solid Ga(C8H14NO)(NMe2)2 (C8H14NO has SMILES CC([O-])=CC(C)=NC(C)C) (molecular crystal, space group P21/c, Z = 4 in the primitive cell) was studied in rev-vdW-DF2, where its mean Ga-O bond length equals 1.932 Å, its mean Ga-N bond length equals 1.913 Å, its shortest intermolecular N-H contact equals 2.62 Å, its shortest intermolecular O-H contact equals 2.47 Å and its shortest intermolecular C-H contact equals 2.81 Å.
Within rev-vdW-DF2, solid Ga2(C7H17N2O)2(Me)4 (C7H17N2O has SMILES CN(C)CC([O-])CN(C)C) (molecular crystal, space group P-1, 1 formula unit per primitive cell, hypothetical packing copied from the In analogue, an ordered model of a disordered crystal) is found to have a mean Ga-O bond length of 2.021 Å, a mean Ga-C bond length of 1.976 Å, a shortest intermolecular C-H contact of 2.73 Å, a shortest intermolecular H-H contact of 2.22 Å, a shortest intermolecular N-H contact of 2.79 Å and a shortest intermolecular Ga-C contact of 4.03 Å.
Within r2SCAN, amorphous Ga2O3 (remark: a learned potential made the glass) is found to have a mean Ga-O bond length of 1.913 Å, a mean coordination number of Ga of 4.60 and a mean coordination number of O of 3.07.
solid Ga(CH2tBu)2(acac) (CH2tBu has SMILES CC(C)(C)[CH2-]) (molecular crystal, P-1 symmetry, primitive-cell Z = 2, hypothetical structure with the In analogue as template) was studied in rev-vdW-DF2, where its mean Ga-O bond length equals 1.985 Å, its mean Ga-C bond length equals 1.990 Å, its shortest intermolecular C-H contact equals 2.65 Å, its shortest intermolecular H-H contact equals 2.20 Å, its shortest intermolecular O-H contact equals 2.69 Å and its shortest intermolecular Ga-O contact equals 3.41 Å.
Within rev-vdW-DF2, solid Ga2(C4H10N2O2)(iPr)4 (C4H10N2O2 has SMILES CN([O-])CCN(C)[O-]) (molecular crystal, space group P-1, 2 formula units per primitive cell) is found to have a mean Ga-O bond length of 1.945 Å, a mean Ga-C bond length of 2.001 Å, a mean Ga-N bond length of 2.094 Å, a shortest intermolecular H-H contact of 2.14 Å, a shortest intermolecular O-H contact of 2.45 Å and a shortest intermolecular C-H contact of 2.73 Å.
Within rev-vdW-DF2, solid Ga(CH2tBu)(acac)(Me) (CH2tBu has SMILES CC(C)(C)[CH2-]) (molecular crystal, P21/c symmetry, primitive-cell Z = 4, hypothetical structure with the In analogue as template) is found to have a mean Ga-O bond length of 1.995 Å, a mean Ga-C bond length of 1.974 Å, a shortest intermolecular C-H contact of 2.63 Å, a shortest intermolecular H-H contact of 2.27 Å, a shortest intermolecular O-H contact of 2.61 Å and a shortest intermolecular Ga-O contact of 3.29 Å.
Within rev-vdW-DF2, solid Ga(hfac)(Me)2 (molecular crystal, SG I41/a, 8 f.u./primitive cell, hypothetical packing from the In analog, disordered structure modeled as ordered) is found to have a mean Ga-O bond length of 2.051 Å, a mean Ga-C bond length of 1.949 Å, a shortest intermolecular F-F contact of 2.75 Å, a shortest intermolecular F-H contact of 2.51 Å, a shortest intermolecular F-C contact of 3.17 Å and a shortest intermolecular Ga-F contact of 3.23 Å.
solid Ga(C5H10NOS)3 (C5H10NOS has SMILES CCN(CC)C(=O)[S-]) (molecular crystal, P-1 symmetry, primitive-cell Z = 2, hypothetical structure with the In analogue as template) was studied in rev-vdW-DF2, where its mean Ga-O bond length equals 2.106 Å, its mean Ga-S bond length equals 2.404 Å, its shortest intermolecular O-H contact equals 2.28 Å, its shortest intermolecular S-H contact equals 2.71 Å, its shortest intermolecular H-H contact equals 2.13 Å and its shortest intermolecular Ga-C contact equals 4.39 Å.